Simulation summary

Q: What does HSE06 hybrid DFT give for Al1 La2 Ni1 O6 (R-3) (spins antiparallel between neighbouring (10-11) planes)?
A: The magnetic moment per atom is 0.0 Bohr magnetons per atom.

Task: estimate the HISS result for Fe1 Rh2 S4 (P-1) (+2% uniaxial deformation along [001], cell otherwise fixed).
Answer: magnetic moment per atom 0.0 Bohr magnetons per atom

Q: What does PBEsol+SOC give for hcp cobalt (↑↑ spin arrangement)?
A: The magnetic moment per atom is 1.5 Bohr magnetons per atom.
Experiment gives Co (P63/mmc) a saturation moment per atom of 1.72 μB (extrapolated to 0 K).

Q: What does PBEsol+SOC give for Br1 Cr1 I2 (Cmcm) (remark: not the ground state)?
A: The magnetic moment per atom is 0.8 Bohr magnetons per atom.

Q: What does HSE06 hybrid DFT give for scheelite-type ErAsO4 (cell parameters taken from GdAsO4)?
A: The magnetic moment per atom is 0.5 Bohr magnetons per atom.

Q: What does TPSS give for Li5RuO4 (C2/m)?
A: The magnetic moment per atom is 0.3 Bohr magnetons per atom.

Q: What does DFT (PBEsol) give for Co3 Fe1 Ni1 (Pmm2) (cell parameters taken from IrCo3Ni) (remark: doubtful: the cells may be in different spin or electronic states, so their differences needn't come from the stated change)?
A: The magnetic moment per atom is 0.6 Bohr magnetons per atom.

Q: What does r2SCAN meta-GGA give for Al3 Co3 Pt2 (R-3m) (cell parameters taken from Co3Pt2Ni3)?
A: The magnetic moment per atom is 0.6 Bohr magnetons per atom.

Q: What does r2SCAN meta-GGA give for Co1 Ni8 Pt2 (C2/m) (-0.5% biaxial strain parallel to (010))?
A: The magnetic moment per atom is 0.8 Bohr magnetons per atom.

Task: estimate the r2SCAN meta-GGA result for Fe5Si2Ge (I4/mmm).
Answer: magnetic moment per atom 0.5 Bohr magnetons per atom

Q: What does r2SCAN meta-GGA give for UPt4Cd (F-43m) (remark: not the ground state)?
A: The magnetic moment per atom is 0.4 Bohr magnetons per atom.

Q: What does r2SCAN meta-GGA give for Cs2InCrCl6 (Fm-3m) (remark: not the ground state)?
A: The magnetic moment per atom is 0.3 Bohr magnetons per atom.

Q: What does r2SCAN meta-GGA give for Mn3Ga (Pmm2) (at 4 GPa)?
A: The magnetic moment per atom is 2.6 Bohr magnetons per atom.
Experiment gives Mn3Ga (D022, I4/mmm) at ambient pressure a saturation moment per atom of 0.26 μB.

Task: estimate the MS-PBEl result for Co4 Fe3 Ni1 (P-4m2) (pressure: 12 GPa).
Answer: magnetic moment per atom 1.9 Bohr magnetons per atom

Task: estimate the DFT (PBEsol) result for As4 Fe6 Mg1 (P-6m2).
Answer: magnetic moment per atom 0.2 Bohr magnetons per atom

Q: What does DFT (PBEsol) give for Fe2 Ni1 Zr3 (I4/mmm)?
A: The magnetic moment per atom is 0.0 Bohr magnetons per atom.